First-principles data

crystal	space group	system	theory	theoretical E$_{gap}$ [eV]	measured
ordered Mg$_{0.5}$Zn$_{0.25}$Cd$_{0.25}$Se	Cm	+1% biaxial strain in the (010) plane	HSE06	2.49	-
In$_2$H$_2$IBr$_3$	P3m1	on the lattice of Sc2H2IBr3	SG4	0.00	-
L10 VRh	-	-	HISS+SOC	0.00	-
BaMgSe2	R3m	-	HSE06	2.74	-
PbGe$_4$S$_2$Se$_3$	R3m	-	HSEsol	0.59	-
Sr$_3$Bi$_2$Se$_6$	R$\bar{3}$m	-1.5% uniaxial strain along [1-100]	rVV10	0.61	-
Zn$_2$PdNi	P4/mmm	-	HSE06	0.00	-
AgAu$_3$C$_4$N$_4$S$_4$	Pm	-	HSE06	2.22	-
AgAuCl$_4$	C2/c	+1% biaxial strain in the (001) plane	TASK	0.85	-
KSc$_2$F$_7$	Cmmm	-	r²SCAN	6.55	-
monoclinic BaBiO$_3$	C2/m	+1% biaxial strain in the (001) plane	HSE12s	1.03	-
Zr$_2$Ni$_2$Si	Immm	-	PBEsol	0.00	-
MgCd3S2TeSe	Cm	-	HSE06	1.98	-
ordered Zn$_{0.75}$Hg$_{0.25}$S$_{0.75}$Se$_{0.25}$	Amm2	-	r2SCAN0	2.96	-
RbMg$_4$Sb$_3$	P4/mmm	at 2 GPa	PBEsol	0.47	-
SnPt3S8	P-3m1	-	HSEsol	1.09	-
Ge2Te5	C2/m	-	r2SCANh	0.72	-
CsK$_2$Au$_3$Bi$_2$	R$\bar{3}$m	-	HSE06	1.38	-
HfTiN2O	I4mm	+1.6% biaxial strain in the (110) plane, other dimensions held	r²SCAN	1.33	-
CuScW$_2$O$_8$	C2/c	-	rMS-RPBEl	1.03	-
Ta5Cr	P4/mmm	-	PBEsol+SOC	0.00	-
cotunnite (PbCl$_2$)	Pnma	-	HSE06	4.84	band gap = 4.88 eV (orthorhombic, 298 K)
Ta$_2$CdCl$_6$	C2/m	on the lattice of V2CdCl6	HSE06+D3(BJ)	0.00	-
YHOSe	P2$_1$/m	-1.5% biaxial strain in the (001) plane	HSE06	2.97	-